DFT results

Formula, Symmetry, System, Method, Strain energy [meV atom⁻¹], Half-trace of the in-plane stress tensor (compression negative) [GPa]
Be₃MgO₄, "I-42m, No. 121", (100)-plane biaxial strain: -1%, GGA-PBE, 1.485, -2.744